Calculations on SrCoO2 (P3121, No. 152) with r2SCAN+U yield a largest site-resolved magnetic moment of 2.37 μB, a spontaneous magnetization of 0.00 T and an energy change from FM to the most stable non-FM ordering of -72 meV per magnetic atom. Calculations on Cs2KCeI6 (I4/m) with r2SCAN+U yield an atomic volume of 52.0 A^3/atom. Calculations on VCO3 (R-3c, No. 167) with r²SCAN yield a largest site-resolved magnetic moment of 2.27 μB, a spontaneous magnetization of 0.72 T and an energy change from FM to the most stable non-FM ordering of 2 meV per magnetic atom. Calculations on Ba4NI4F (Pnnm) with r2SCAN+rVV10 yield a formation energy per atom of -2.15 eV/atom.